DFT results

Crystal  System  Functional  Remark  Optical dielectric constant along the a axis  High-frequency relative permittivity ε∞ in the b direction  Clamped-ion dielectric constant in the c direction
perovskite SrTiO3 with 4 Bi for Sr and 4 Sc for Ti in 8 formula units  one quasi-random cell, stress-free, space group Cc, pseudocubic axes a ≤ b ≤ c  PBEsol on r2SCAN+rVV10 geometries  this method missed its lab check  5.83  5.68  5.68
Si-substituted perovskite BaZrO3 (1 Si on Zr sites per 8 formula units)  stress-free, space group P1, pseudocubic axes a ≤ b ≤ c  PBEsol  the same calculation in PBEsol on the r2SCAN+rVV10 structure missed its lab check; its symmetry isn't settled  4.90  4.91  4.91
perovskite SrZrO3 with 1 Na for Sr and 1 F for O in 8 formula units  lowest arrangement found, stress-free, space group Pm, pseudocubic axes a ≤ b ≤ c  PBEsol on r2SCAN+rVV10 geometries  this method missed its lab check  4.61  4.58  4.43
BaTiO3–BaZrO3 perovskite superlattice with (110) orientation  3 and 1 cation planes in turn, stress-free, space group Pmm2, pseudocubic axes a ≤ b  LDA  the same calculation in PBEsol on the r2SCAN+rVV10 structure missed its lab check  5.94  5.94  5.39